DFT results

Task: estimate the HSE06 result for Mg5S3SeTe (space group R3m).
Answer: average electron effective mass 0.25 m_0

Task: estimate the LDA result for Ga4InAlP4Sb2 (space group C2).
Answer: average electron effective mass 0.06 m_0

Q: What does PBEsol give for Ca3Na3AsSb2 (space group P-62m) (remark: doubtful)?
A: The average electron effective mass is 0.19 m_0.

Q: What does r2SCAN give for Zn4CdMgTe6 (space group Pmm2)?
A: The average electron effective mass is 0.12 m_0.

Task: estimate the r2SCAN result for Zn2SrK2S4 (space group C2/m).
Answer: average electron effective mass 0.31 m_0

Task: estimate the PBEsol result for SrAl4S7 (space group C2/c).
Answer: average electron effective mass 0.31 m_0

Task: estimate the r2SCAN result for In3TlBr4 (space group Cmmm) (remark: doubtful).
Answer: average electron effective mass 0.29 m_0

Task: estimate the r2SCAN result for GaKO2 (space group I-42d).
Answer: average electron effective mass 0.39 m_0

Q: What does TASK give for Al4GaP4As (space group R3m)?
A: The average electron effective mass is 0.33 m_0.

Q: What does PBEsol give for MgHg2Be2S5 (space group Imm2)?
A: The average electron effective mass is 0.18 m_0.

Q: What does HSE06 give for La2AlGaO6 (space group R-3)?
A: The average electron effective mass is 0.92 m_0.

Q: What does PBEsol give for AuAgK6O2 (space group P-6m2)?
A: The average electron effective mass is 0.70 m_0.

Task: estimate the EV93 result for Sr2H3F (space group Pn-3m).
Answer: average electron effective mass 0.60 m_0

Task: estimate the r2SCAN result for Pb2HfOS3 (space group Immm).
Answer: average electron effective mass 0.24 m_0

Q: What does HSE06 give for AgInSiSe4 (space group I-4)?
A: The average electron effective mass is 0.20 m_0.

Task: estimate the r2SCAN result for LiAgAl2S4 (space group I-4).
Answer: average electron effective mass 0.30 m_0